Computed values

Compound & Space group & Method & Remark & Result \\
\hline
LiTaRuGe & F$\bar{4}$3m & PBEsol+DMFT & - & largest paramagnetic-state d-shell local moment at long times 0.000 μB; highest instantaneous on-site magnetic moment of the d electrons 1.463 μB \\
Ba$_{2}$Ag$_{2}$Se$_{3}$ & C2/m & SevenNet-0 (machine-learned potential) & - & average volume per atom 29.3 Å3/atom \\
Ca$_{2}$Zn$_{4}$B$_{4}$ON & Cmmm & optB88-vdW & - & density of states within about 0.4 eV of the Fermi energy 0.234 states/eV per atom \\
h-ZrRuP & P$\bar{6}$2m & DFT-r2SCAN & doubtful: the average over energy may be far from the value at the Fermi level itself, and can even change the other way & density of states within about 0.2 eV of the Fermi energy 0.610 states/eV per atom \\
HfMo$_{3}$Ga$_{2}$C$_{2}$ & P3m1 & DFT-PBEsol & without LO-TO splitting & highest phonon wavenumber at q = 0 (without LO–TO splitting) 671 cm-1 \\
BaRuNiGe$_{2}$ & I$\bar{4}$m2 & DFT-r2SCAN & - & density of states within about 0.2 eV of the Fermi energy 0.305 states/eV per atom; polarization-averaged intraband plasma energy 2.920 eV; ab-plane unscreened plasma frequency 2.636 eV; c-axis Drude plasma frequency 3.418 eV; orientation-averaged ρλ product 29.85 10⁻¹⁶ Ω m²; in-plane ρλ product 35.27 10⁻¹⁶ Ω m² \\
Ag$_{2}$GaBO$_{4}$ & I$\bar{4}$ & N12-SX & doubtful & directionally averaged hole effective mass (harmonic mean) 2.860 m0 \\
Rh3In & Pm-3m & DFT-r2SCAN & - & density 11.65 g/cm^3; mean nearest-neighbor separation 2.773 Å; length of lattice vector a 3.922 Å; ⟨d$_{NN}$⟩ (Rh site, 12-fold coordination) 2.773 Å \\
ordered TaIn$_{0.5}$Al$_{0.5}$ & I$\bar{4}$m2 & rev-vdW-DF2 & - & density of states within about 0.2 eV of the Fermi energy 0.610 states/eV per atom; ⟨v$_{F}$⟩ 4.191 10⁵ m/s \\
NiAs-type NbS & - & DFT-HSE06 & - & formation energy per atom -1.08 eV/atom \\
MgTi$_{2}$Cu$_{3}$ & P4/mmm & SOGGA & - & density of states within about 0.2 eV of the Fermi energy 0.824 states/eV per atom; spin polarisation in the vicinity of the Fermi level 0.28 %; max. atomic spin moment m$_{s}$ 0.403 μB \\
ZnCdSb4 & Pc & DFT (LDA) & - & bulk elastic modulus 45 GPa \\